Calculated properties

We ran r2SCAN on an O atom (bonded to 1 Ga and 2 Zn; 2.96 Å from the defect) at an O vacancy holding one H (charge -1; as H on metal; the missing O was bonded to 3 In and 1 Zn; nearest metals Zn at 1.6 Å, In at 1.9 Å, In at 2.4 Å, In at 2.4 Å and Ga at 3.5 Å) in InGaZnO4 in the amorphous phase (remark: such values missed their lab check; a learned potential made the glass; metals trap two of the electrons, and in HSE06 such forms are almost never as stable as charge +1) and found that its oxygen-17 quadrupolar coupling C_Q is 5.31 MHz and its asymmetry parameter of the nuclear quadrupole interaction is 0.38.